DFT results

bare, unpassivated (0001) surface of the α polymorph of Al$_{2}$O$_{3}$, surface Al atom (bonded to 4 O, and to Cl of the adsorbate; 0.8 Å above the adsorbate-free surface's top heavy atom) beside reacted WOCl4 (split into Cl2OW (on Al and O) and 2 × Cl (on Al)), coverage 0.73 per nm² by r2SCAN on r2SCAN+rVV10 geometries (remark: other products may be lower) => net Bader charge of the aluminum atom in the ground state 2.48 e, final-state Bader charge of Al, including the core-hole charge 2.88 e
bare AlN(10-10), surface Al atom (bonded to 3 N, and to N of the adsorbate; 0.1 Å above the adsorbate-free surface's top heavy atom; Al-N 1.87 to 1.89 Å, Al-adsorbate N 1.87 Å; one of 2 alike) beside reacted Sn(NMe2)4 (split into C4H12N2Sn (on Al and N), C2H6N (on Al and N) and C2H6N (on Al)), coverage 0.59 per nm² by r2SCAN on r2SCAN+rVV10 geometries (remark: other products may be lower) => net Bader charge of the aluminum atom in the ground state 2.40 e, final-state Bader charge of Al, including the core-hole charge 2.71 e